Simulation summary

| crystal | symmetry | case | functional | remark | result |
|---|---|---|---|---|---|
| H-terminated Ge(100)-(2×1) (one H per dimer atom) | - | etch step (*Ge)2(*GeH)GeF + H2O(g) → (*Ge)2GeF(OH) + *GeH2 (H2O breaking the Ge-Ge dimer bond), 1.28 nm² cell | r²SCAN+rVV10 | - | product Ge-O bond length (new bond) 1.78 Å; product Ge-H bond length (new bond) 1.53 Å |
| a shorted capacitor of polar (Pca21) Hf0.5Zr0.5O2 (111) between Ru(0001) electrodes | - | 6 cation planes thick, ordered alloy, hcp Ru strained to fit the film, abrupt single-domain model, polarization counted from cubic fluorite, with Y in place of all the outermost cations and 1/2 O removed for each outermost cation at its top interface, polarized toward the top interface | RPBE on r²SCAN+rVV10 geometries | not checked against measurements | out-of-plane internal field E_int in the film (positive if parallel to the polarization) 1.9 MV/cm |
| initially bare amorphous HfO2, after adsorbing 5.0 HBr per nm² | - | 1.20 nm² cell | HSE06//r²SCAN+rVV10 | a rebuilt layer, which a real surface needn't reach; one patch of a glass that a learned potential made | vacuum level shift relative to the unmodified surface, referenced to the electrostatic potential deep in the slab 0.90 eV |
| ruthenium monoaluminide | Pm-3m, cubic | vacancy-mediated migration of Ta, on Al's site, paired with a vacancy of Al | r2SCAN | - | net atomic charge of Ta from Bader analysis, lowest-energy state 1.42 e; Ta magnetic moment in the lowest-energy configuration 0.0 Bohr magnetons; relaxation volume in the lowest-energy state 4.7 Å³; minimum Ta-Ru distance in the ground state 2.61 Å; minimum Ta-Al distance in the ground state 2.99 Å |